| formula | space group | case | theory | calculated energy band gap [eV] |
|---|---|---|---|---|
| orthorhombic SiH₂ | Pnma | start: r²SCAN | GW (G₀W₀@r2SCAN) | 4.77 |
| orthorhombic RbH₂Br₂Cl | Imm2 | - | HSE06 | 6.47 |
| tetragonal Sn₂SrBaP₂ | P4mm | - | r2SCAN | 0.00 |
| monoclinic TiHfLi₄N₄ | P2/m | - | DD-r2SCANH with spin-orbit coupling | 2.19 |
| orthorhombic TiLi₂S₃ | Imm2 | - | GW (G₀W₀@r2SCAN) | 2.03 |
| hexagonal TaBiS₂ | P-6m2 | - | r2SCAN+rVV10 | 0.00 |
| β-NaN₃ | - | - | DD-r2SCANH | 7.81 |
| orthorhombic Sr₃Li₄Sb₄ | Immm | - | r2SCAN | 0.00 |